DFT results

Task: estimate the CCSD(T)//PBE0-D3(BJ) result for the gas-phase reaction HMe-amd → CH3NCCH2 + CH3NH2 (HMe-amd: N,N'-dimethylacetamidine) (remark: not checked against measurements).
Answer: reaction enthalpy at 298 K 148.4 kJ/mol

Task: estimate the rev-vdW-DF2 result for CH3C(C)CH3 surface species on an Al3Ti(110) slab with aluminum termination.
Answer: adsorbate net charge from Bader charge analysis -1.55 e, ΔΦ upon adsorption (1 adsorbate per 1.4 nm²) -0.37 eV and ω_max of the adsorbate (harmonic) 3004 cm⁻¹

Q: What does r2SCAN give for an In atom (bonded to 6 O; to 5 O without the defect; 3.12 Å from the defect) at interstitial H (charge -1; as a hydroxyl; nearest metals Zn at 2.2 Å, Ga at 2.2 Å, Ga at 2.6 Å, Zn at 2.8 Å and In at 3.1 Å) in InGaZnO4 (amorphous) (remark: such values missed their lab check, which had only other elements; a learned potential made the glass; metals trap two of the electrons, and in HSE06 such forms are almost never as stable as charge +1; includes a lasting rearrangement of the glass)?
A: The C_Q(¹¹⁵In) is -340 MHz and the EFG tensor asymmetry is 0.72.

Q: What does scalar-relativistic PBE0 give for a single gas-phase pair of neutral W and Au atoms (lowest electronic state found, classical scattering by the repulsive part of the potential, by centre-of-mass energy) (remark: not checked against measurements)?
A: The diffusion cross section at 100 eV is 5.49 Å², the diffusion cross section at 300 eV is 3.68 Å², the diffusion cross section at 1000 eV is 2.22 Å² and the diffusion cross section at 3000 eV is 1.31 Å².

Task: estimate the transition-state theory on rev-vdW-DF2//r2SCAN+rVV10 result for MoOF4 adsorbed on a full inhibitor layer of acetylacetone (enol) (bound by Hacac → C5H7O2* + ½ H2; 3.3 per nm²) on bare (110) face of molybdenum (1.54 nm² cell, gas at 10 Pa) (remark: not checked against measurements; each molecule is taken to wait as the bound ion; the adsorbed precursor is ionized, so this holds only at about one per cell; with estimated vibrations).
Answer: log10 of the fractional coverage of physisorbed or chemisorbed intact molecules in equilibrium with the gas at 400 °C, not counting reactions -4.7

Q: What does DD-RSH-CAM give for Ge_S in 2H-MoS2?
A: The charge-state transition level (0/-1) referenced to the VBM is 0.25 eV, the charge-state transition level (0/-1) under the CBM is 1.22 eV, the charge-state transition level (-1/-2) referenced to the VBM is 0.96 eV and the charge-state transition level (-1/-2) under the CBM is 0.50 eV.

Task: estimate the HISS result for an O vacancy with added N near the interface of orthorhombic Hf0.5Zr0.5O2(100) on amorphous SiO2 (0.3 Å into the orthorhombic Hf0.5Zr0.5O2 from interface 1) (remark: one site in one model; includes a wider rearrangement of the stack; not checked against measurements).
Answer: nitrogen binding energy (positive when bound, relative to the free atom) for a charge-conserving reaction at q = +2 1.58 eV and nitrogen binding energy (positive when bound, relative to the free atom) for a charge-conserving reaction at q = +1 4.24 eV

Task: estimate the r2SCAN+rVV10 result for a monolayer of MoS2 atop a polar Ga2S3 monolayer isostructural with α-In2Se3 (2×2 on √3×√3 cells, rotated by 30°, the polar layer strained to fit, as the polar layer's dipole switches from away from MoS2 to toward it) (remark: not checked against measurements).
Answer: area-normalized energy change 0.54 meV/Å², ESP step change (top-side vacuum minus bottom-side vacuum) 3.017 V, change in valence band offset (MoS2 VBM minus polar-layer VBM) -1.421 eV, change in the conduction band discontinuity ΔE_c (MoS2 minus polar layer) -1.476 eV and change in the interlayer electrostatic potential offset (mean over MoS2 atoms minus mean over polar-layer atoms) 1.482 V

Task: estimate the r2SCAN result for Sn diffusing by the vacancy mechanism in trigonal Ta2N (space group P-31m) (on Ta's site, paired with a vacancy of Ta).
Answer: QTAIM charge of Sn in the ground-state configuration -0.33 e, Sn magnetic moment in the lowest-energy configuration 0.0 μB, defect relaxation volume in the ground state 2.8 Å³, shortest Sn-Ta distance in the lowest-energy state 2.68 Å and shortest Sn-N distance in the lowest-energy state 2.83 Å

Task: estimate the HSE06 result for Ba on Ga's site in zinc-blende GaAs (space group F-43m) (charge -1, Ba relaxed off the site) (remark: its small supercell probably lowers the symmetry; from a small supercell, whose images affect the defect strongly).
Answer: d(Ba–As) for the 3 closest As neighboring Ba or its starting site 2.98 Å and interatomic distance between Ba and the 4th nearest of the arsenic atoms neighboring it or its starting position 3.01 Å

Task: estimate the HSE06 result for interstitial C in 3C-SiC (space group F-43m) (3C polytype, charge +1, spin 1/2, about D2 symmetry, nucleus: C with 1 C at 1.31 Å and 2 Si at 1.83 Å, part of the defect and with the most spin, mean of 2 alike).
Answer: A_iso(¹³C) 17.8 MHz, dipolar ¹³C hyperfine coupling constant T (A∥ = a_iso + 2T) 39.5 MHz, atomic spin population (Voronoi partitioning) 0.351 electrons, integrated s spin density inside the atomic PAW sphere 0.009 electrons and p-projected spin magnetization within the atom's PAW sphere 0.186 electrons

Task: estimate the r2SCAN result for wurtzite AlN doped with Zn on 18.8% of cation sites and charge-compensated by vacancies on 6.25% of the N sites (stress-free, one quasi-random Al39Zn9N45 cell) (remark: not checked against measurements).
Answer: a-axis length 3.155 Å and lattice parameter c 5.039 Å

Q: What does CCSD(T)//ωB97X-D3(BJ) give for the gas-phase ion-pair formation e⁻ + TeH(tBu) → TeH⁻ + tBu⁺ + e⁻ (remark: not checked against measurements)?
A: The thermochemical onset at 0 K is 6.83 eV.

Task: estimate the PBEsol on r2SCAN geometries result for Co_V in hexagonal V2AlC (space group P6_3/mmc).
Answer: Co magnetic moment 0.0 μB

Task: estimate the RPBE on rescaled r2SCAN geometries result for a free-standing 1.67 nm thick (001) film of NiSi (space group Pnma) (24 atomic layers, both faces Si-terminated and cut 0.59 Å above the next Ni layer) (remark: this method missed its lab check on elements' work functions).
Answer: work function Φ 4.42 eV

Task: estimate the r2SCAN+rVV10 result for the reaction O-H* + Sn(tBu)(NMe2)3 → O-Sn(tBu)(NMe2)2* + HNMe2 (first ligand exchange) on α-cristobalite SiO2(101) with 4.9 single Si-OH groups per nm² (1.63 nm² cell) (remark: this method missed its lab check on barriers; no saddle was found; the barrier from the intact adsorbed state is unknown).
Answer: E_act, measured from the start of the reaction coordinate 0.00 eV and energetic span of the reaction path, desorption included (largest rise from any state to a later one) 0.44 eV

Q: What does B3LYP-D4/C-PCM give for the intermediate in the aqueous cleavage of the Si-N bond of Si(NHSiH3)3-NH2 (a cluster model of silicon nitride) by water (3 further explicit waters, in pure water, associative path; at this point: adduct)?
A: The interatomic distance r(Si-N) for the bond to the departing group is 2.148 Å, the new-bond length d(Si–O) is 1.688 Å and the angle θ between the newly formed bond and the bond to the leaving group (LG) is 86 deg.

Q: What does HSE06 (relaxed in HSE06) give for the O-site N dopant in amorphous InGaZnO (In/Ga/Zn = 1/1/2) (at an O site originally bonded to Zn at 1.94 Å, Zn at 2.00 Å, In at 2.12 Å, Ga at 2.14 Å) (remark: a learned potential made the glass; not checked against measurements, and a related check on crystals missed; one site in one model)?
A: The incorporation energy of ½N2 into the O vacancy (initial charge 0, final charge -1, Fermi energy at the CBM, negative if exothermic) is -0.03 eV and the incorporation energy of ½N2 into the O vacancy (initial charge +2, final charge -1, Fermi energy at the CBM, negative if exothermic) is -1.23 eV.

Task: estimate the rev-vdW-DF2 result for SiF2CH3 on the Si-terminated tetragonal MoSi2(112) surface at an initial F coverage of 14.5 atoms/nm² (1.24 nm² cell) (remark: the surface itself rearranges; the layer rearranges into a higher form than its reference, and a lower one may exist; an adsorbed state may be short-lived; the layer has a lower arrangement that the search missed; may include a further rebuilding of the surface).
Answer: nearest-neighbor distance from adsorbate Si to surface Si 2.47 Å, C–H bond distance in the adsorbate 1.10 Å, C–Si bond distance in the adsorbate 1.85 Å and Si–F bond distance in the adsorbate 1.60 Å

Q: What does r2SCAN give for N trapped at a vacancy in Rh (space group Fm-3m) (remark: not checked against measurements)?
A: The log10 of the vacancy concentration per host atom required to trap 50% of the N at 100 °C is -12.8, the log10 of the vacancy concentration per host atom required to trap 50% of the N at 400 °C is -7.4 and the log10 of the vacancy concentration per host atom required to trap 50% of the N at 800 °C is -4.9.

Q: What does r2SCAN+rVV10 give for a freestanding (101)-oriented tetragonal HfO2 (P42/nmc) thin film with a thickness of 6 cation layers (indexed on a 3.6 × 3.6 × 5.2 Å cell, 1×2 cell, bare, doped with 2 Al for Hf and 1 O vacancy per 89 Å² cell, dopants in the outermost cation layer) (remark: this method missed its lab check; the doped film is only metastable with the dopants in the middle)?
A: The E(Al in the given layer) − E(Al at the film center) is -0.521 eV per Al.

Task: estimate the detailed balance with unit sticking on rev-vdW-DF2 result for CH2CHNCH2 surface species on a NiSi2(111) slab with silicon termination (remark: this method missed its lab check on binding energies).
Answer: log10 of the thermal desorption rate constant k_des in s⁻¹ at 200 °C -1.4, log10 of the thermal desorption rate constant k_des in s⁻¹ at 300 °C 2.1 and log10 of the thermal desorption rate constant k_des in s⁻¹ at 400 °C 4.5

Q: What does r2SCAN+rVV10 give for an O atom (bonded to C, and to Al of the surface; accepting an H bond from O) of intact adsorbed hexafluoroacetylacetone (enol) on bare α-Al2O3(0001) (coverage 0.73 per nm²) (remark: at best metastable, as a reacted form is lower; a bond of the surface opens)?
A: The O-C bond distance is 1.39 Å, the O–Al(surf) bond length is 1.81 Å, the H-to-acceptor distance in the hydrogen bond received from oxygen is 1.69 Å and the z − z(top heavy atom of the adsorbate-free surface) is 2.2 Å.

Q: What does r2SCAN give for Al vacancy (Va_Al) diffusion in tetragonal CuAl2 (space group I4/mcm) (self-diffusion) (remark: not checked against measurements; activation energies built on it missed their lab check)?
A: The migration energy in the (110) plane is 0.56 eV and the upper bound on the 3D migration barrier is 1.05 eV.